DFT results

RPBE//r2SCAN+rVV10 run on ZnF2(110) with one added ZnF2 unit, ligand transfer F* + HCl → Cl* + HF, which hands Cl to the added Zn atom (originally bonded to 5 F), 1.65 nm² cell (remark: not checked against measurements) finished: energy of the most strongly bound state found (relative to the separated reactants) = -1.11 eV